Computed values

crystal & space group & system & method & remark & result \\
\hline
amorphous multicomponent oxide with In, Ga and Zn cations in a mole ratio of 1:3:6 & - & In atom (bonded to 5 O at 2.02 to 2.20 Å), quenched sample no. 7, free of defects & HSE06 on r2SCAN geometries & such values missed their lab check, which had only other elements; a learned potential made the glass & ¹¹⁵In nuclear quadrupole coupling constant (C_Q) 176 MHz \\
α-Al2O3 & R-3c & interstitial Ru, charge -1, spin 1/2, about C1 symmetry, nucleus: Al with 6 O at 1.80 to 1.99 Å, 4.55 Å from the atom with the most spin & PBEsol on HSE06 geometries & this charge is never the stable one; the isotropic part lacks core polarization & ²⁷Al isotropic hyperfine coupling constant 42.3 MHz; ²⁷Al anisotropic hyperfine constant b (A∥ = a + 2b) 1.90 MHz \\
gas-phase protolysis TiCpCl2F + HF → TiCpClF2 + HCl & - & - & ωB97X-D3(BJ) & - & ΔS‡ (298 K, 1 bar, singlet path, vs. separated reactants) -150.8 J/(mol K); change in zero-point energy on going from the free reactants to the singlet transition state -2.8 kJ mol⁻¹ \\
trigonal Al3Ni2 & P-3m1, trigonal & argon trapped by the aluminum vacancy, lowest of the inequivalent Al sites, Ar with 5 Al and 2 Ni neighbours, host Ni atoms displaced from their lattice sites & RPBE on rescaled r2SCAN geometries & not checked against measurements; includes the vacancy's move to another kind of site & Eb of interstitial Ar to the vacancy (no ZPE, Eb > 0 for attraction) 3.12 eV; vacancy trap binding energy for the argon interstitial (attraction positive, r2SCAN ZPVE included) 3.13 eV \\
bare Au(111) surface & - & ordered monolayer of the thiol C6H5F9S (R-SH → RS* + ½ H2, R = 1H,1H,2H,2H-perfluorohexyl), molecular coverage 2.29 nm⁻², 1 per periodic cell & rev-vdW-DF2 & without the metal adatoms that real thiolates bind; without the herringbone reconstruction & n(gauche) for the tail bonds 0 per cell; average number of molecule–surface bonds 2 per molecule; average adsorbate–substrate bond length d(S–Au) 2.47 angstrom \\
MoO2I2 adsorbed on Mo(110) precovered with 14.3 Zn per nm² & - & 1.12 nm² cell & RPBE//rev-vdW-DF2 & the same calculation in rev-vdW-DF2 missed its lab check on clean surfaces; an adsorbed state may be short-lived; it may split as it lands & E_ads (negative if bound) 0.08 eV; adsorption energy penalty vs. the clean surface (positive = weaker binding) 4.09 eV \\
Mg/Zr co-substituted wurtzite-type AlN with cation fractions x_Mg = 25% and x_Zr = 25% and the dopants segregated into completely filled [0001] columns & - & lowest unconstrained ferroelectric switching pathway identified for 48 f.u., Al24Mg12Zr12N48 supercell, zero external stress & r2SCAN+rVV10 & not checked against measurements & energy barrier for polarization reversal 51.3 meV per formula unit \\
isolated Ir adatom on the bare InP(110) surface & - & - & r2SCAN+rVV10 & probably depends on the cell's size & perpendicular height at the transition state for the most favourable hop, referenced to the clean surface's highest atom -0.44 angstrom; Bader partial charge at the lowest-barrier hop's transition state -0.54 e; absolute value of the Hirshfeld-projected spin moment on the adatom, easiest-hop TS 0.50 μB \\
anatase TiO2 & I41/amd & Mn on Ti's site, charge +1, spin 2, about Cs symmetry, nucleus: O with 1 Mn at 1.84 Å and 2 Ti at 1.95 to 1.99 Å, 1.84 Å from the atom with the most spin & HSE06 & a lower, rearranged state exists; a state with opposed spins is lower; the ground state is unsure & ¹⁷O isotropic hyperfine coupling constant 1.94 MHz; anisotropic ¹⁷O hyperfine coupling constant b (A∥ = a + 2b) 2.95 MHz; ¹⁷O quadrupole coupling constant -4.35 MHz; EFG asymmetry (Vxx − Vyy)/Vzz 0.32; site spin magnetisation (Voronoi-cell integration) 0.016 electrons; s-orbital spin population in the atom's PAW sphere -0.001 electrons \\
α-AlF3(01-12) at its sixfold site & - & reaction Al* + 3 F* + 2 Ga(NMe2)3(g) → Al vacancy + AlF(NMe2)2(g) + 2 GaF(NMe2)2(g) at a top Al atom (originally bonded to 6 F), 1.92 nm² cell & r2SCAN+rVV10 & this method missed its lab check on which materials etch & ΔE_rxn per atom removed (overall reaction) 6.30 eV \\
rhenium adatom on copper (110) & - & - & r2SCAN+rVV10 & functionals disagree on its spin & nearest Cu neighbor distance in the transition-state geometry of the most favorable hop 2.43 angstrom; perpendicular height at the transition state for the most favourable hop, referenced to the clean surface's highest atom 1.00 angstrom; Bader partial charge at the lowest-barrier hop's transition state 0.01 e; absolute value of the Hirshfeld-projected spin moment on the adatom, easiest-hop TS 2.98 μB \\
SiC & P63mc & recoiling Si atom, 4H polytype, on one of the polytype's inequivalent sites, bonded to 4 C, 192-atom cell at 0 K, kicked along [1 -0.61 -0.39 0.7], 33° from pointing at a bonded neighbour, on a line that passes 0.7 Å from the Si atom 3.0 Å ahead, one trajectory after a recoil of 81 eV & r2SCAN & not checked against measurements & max. PE over trajectory frames (perfect lattice taken as zero) 64.47 eV \\